First-principles data

We ran r2SCAN+rVV10 on ruthenium ditelluride (100) grown on magnesium hydride (100) and found that its work of separation is 1.10 J/m², its shortest distance across is 1.64 Å and its interface dipole is 0.475 eV.
When hexagonal silicon nitride (0001) grown on ceria(111) is calculated with r2SCAN+rVV10, the work of separation is 3.10 J/m², the shortest distance across is 1.66 Å and the interface dipole is 1.57 eV.
When cubic cadmium sulfide (110) grown on Gd3NbO7(100) is calculated with r2SCAN+rVV10, the work of separation is 1.20 J/m², the shortest distance across is 2.17 Å and the interface dipole is 1.95 eV.
We ran r2SCAN+rVV10 on Ba2ZnAs2(110) grown on RbLaO2(0001) and found that its work of separation is 0.767 J/m², its shortest distance across is 2.55 Å and its interface dipole is 2.60 eV.
When I4mm BaSrTi2O6(100) [perovskite (110)] on Cc BiScO3(010) is calculated with r2SCAN+rVV10, the work of separation is 2.02 J/m² and the shortest distance across is 1.90 Å.
When a film of silver(001) on N-terminated ditantalum nitride (11−21) (ε-Fe2N structure) is calculated with r2SCAN+rVV10, the work of separation is 1.58 J/m², the work of adhesion (at most twice the metal's surface energy) is 1.58 J/m², the contact angle is 77.2 degrees and the spacing is 1.78 Å.
We ran r2SCAN+rVV10 on R-3m Bi3Se4(0001) on Pnma NiSi(111) and found that its work of separation is 1.48 J/m², its shortest distance across is 2.29 Å and its contact potential is 0.158 eV.
When silicon(100) grown on OsAs2(101) is calculated with r2SCAN+rVV10, the work of separation is 2.32 J/m², the shortest distance across is 2.30 Å and the interface dipole is -0.0501 eV.
We ran r2SCAN+rVV10 on nickel monoaluminide (110) grown on gallium arsenide (110) (remark: this method failed a lab check: work of separation) and found that its work of separation is 1.45 J/m².
We ran r2SCAN+rVV10 on zinc thioaluminate (111) grown on bismuth selenide (0001) and found that its work of separation is 0.571 J/m², its shortest distance across is 2.38 Å and its interface dipole is 0.630 eV.
We ran r2SCAN+rVV10 on calcium pyrotantalate (110) grown on silicon carbide (110) [F-43m] and found that its work of separation is 1.28 J/m², its shortest distance across is 1.68 Å and its interface dipole is -1.51 eV.
When C2/c ZrMo2O8(001) on Pnma Bi2S3(100) is calculated with r2SCAN+rVV10, the work of separation is 0.301 J/m², the shortest distance across is 2.49 Å and the interface dipole is 0.384 eV.
We ran r2SCAN+rVV10 on platinum(111) grown on CuAl(10-1), lattice match 2 and found that its work of separation is 4.42 J/m², its shortest distance across is 2.34 Å and its contact potential is 1.46 eV.
We ran r2SCAN+rVV10 on Gd3NbO7(100) grown on gallium phosphide (110) and found that its work of separation is 1.25 J/m², its shortest distance across is 1.85 Å and its interface dipole is -2.69 eV.
We ran r2SCAN+rVV10 on I4/mcm Ba3TiS5(001) on P-43m Cu3TaTe4(100) and found that its work of separation is 0.725 J/m², its shortest distance across is 2.16 Å and its interface dipole is 0.225 eV.
We ran r2SCAN+rVV10 on lithium(110) grown on zinc(0001) and found that its work of separation is 1.36 J/m², its shortest distance across is 2.56 Å and its contact potential is -0.930 eV.
We ran r2SCAN+rVV10 on δ-NbN(100) grown on gadolinium orthogallate (001) (remark: this method failed a lab check: work of separation) and found that its work of separation is 2.09 J/m².
We ran r2SCAN+rVV10 on Fm-3m NdS(100) on P4/mmm MnPt(001) and found that its work of separation is 2.67 J/m², its shortest distance across is 3.06 Å and its contact potential is -2.65 eV.
When Imma SiB3(110) on Fm-3m Ar(111) is calculated with r2SCAN+rVV10, the work of separation is 0.129 J/m², the shortest distance across is 3.31 Å and the interface dipole is 0.274 eV.
We ran r2SCAN+rVV10 on tantalum diantimonide (10-1) grown on ruthenium(0001) and found that its work of separation is 2.47 J/m², its shortest distance across is 2.55 Å and its contact potential is -0.257 eV.
We ran r2SCAN+rVV10 on P63/mmc Ta2GaC(0001) on F-43m SiGe(110) (remark: this method failed a lab check: work of separation) and found that its work of separation is 3.86 J/m².
When CuZn(110) on TaN(10−10) (tungsten carbide structure) is calculated with r2SCAN+rVV10, the work of separation is 1.78 J/m², the work of adhesion (at most twice the metal's surface energy) is 1.78 J/m², the contact angle is 84.2 degrees and the spacing is 2.00 Å.
When niobium digermanide (0001) grown on zinc telluride (110) is calculated with r2SCAN+rVV10 (remark: this method failed a lab check: work of separation), the work of separation is 0.875 J/m².
When silicon disulfide (010) grown on zinc telluride (110) is calculated with r2SCAN+rVV10, the work of separation is 0.133 J/m², the shortest distance across is 3.63 Å and the interface dipole is -0.0618 eV.
We ran r2SCAN+rVV10 on CoGa(110) grown on ruthenium diboride (110) and found that its work of separation is 3.60 J/m², its shortest distance across is 2.03 Å and its contact potential is -0.386 eV.
We ran r2SCAN+rVV10 on CdZnTe2(112) [zincblende (110)] grown on Cu2SiS3(010) and found that its work of separation is 0.277 J/m², its shortest distance across is 2.42 Å and its interface dipole is -0.270 eV.
When P21/c Ba2TiO4(10-1) on I-42d CuGaS2(110) is calculated with r2SCAN+rVV10, the work of separation is 1.13 J/m², the shortest distance across is 1.84 Å and the interface dipole is -2.81 eV.
When barium fluoride (111) grown on antimony telluride (0001) is calculated with r2SCAN+rVV10, the work of separation is 0.235 J/m², the shortest distance across is 3.85 Å and the interface dipole is 0.0614 eV.
We ran r2SCAN+rVV10 on chromium(111) grown on Sb2Te2Se(0001) (remark: this method failed a lab check: work of separation) and found that its work of separation is 1.83 J/m².
We ran r2SCAN+rVV10 on LiC(011) grown on hexagonal boron nitride (0001), lattice match 2 and found that its work of separation is 0.280 J/m², its shortest distance across is 2.81 Å and its interface dipole is 0.217 eV.
When HgCdTe2(001) [zincblende (100)] grown on Ba2ZnN2(101), lattice match 2 is calculated with r2SCAN+rVV10, the work of separation is 0.932 J/m², the shortest distance across is 2.21 Å and the interface dipole is 3.39 eV.
When magnesium(0001) grown on neodymium hexaboride (111) is calculated with r2SCAN+rVV10, the work of separation is 1.17 J/m², the shortest distance across is 2.40 Å and the contact potential is -0.205 eV.